| Crystal | Space group | Theory | Result |
|---|---|---|---|
| Zr5C4N | No. 166 | r2SCAN meta-GGA | mean Bader basin volume (Zr) 11.5 Å³; mean Bader basin volume (C) 14.5 Å³; mean Bader basin volume (N) 13.6 Å³ |
| LaCo2Ga2B | P4/mmm | r2SCAN meta-GGA | mean Bader basin volume (La) 21.1 Å³; mean Bader basin volume (Co) 12.8 Å³; mean Bader basin volume (Ga) 17.0 Å³; mean Bader basin volume (B) 10.0 Å³ |
| sodium hexafluoroscandate (Na3ScF6) | No. 14 | r2SCAN meta-GGA | mean Bader basin volume (Na) 8.2 Å³; mean Bader basin volume (Sc) 8.0 Å³; mean Bader basin volume (F) 16.0 Å³ |
| TiZnCs2Se4 | No. 70 | r2SCAN+rVV10 | mean Bader basin volume (Cs) 39.4 Å³; mean Bader basin volume (Zn) 14.5 Å³; mean Bader basin volume (Ti) 10.8 Å³; mean Bader basin volume (Se) 40.6 Å³ |